First-principles data

1. GaN, pair made of a Li interstitial and a Fe substitutional on Ga, charge 0, spin 2, about Cs symmetry, nucleus: Ga with 4 N at 1.91 to 1.97 Å, 3.19 Å from the atom with the most spin: r²SCAN on HSE06 geometries (remark: the isotropic part lacks core polarization; in a test radical the isotropic part was over 25% off the all-electron value) ⁶⁹Ga isotropic hyperfine coupling 11.5 MHz, anisotropic part (A∥ − a$_{iso}$)/2 of the ⁶⁹Ga hyperfine interaction 0.89 MHz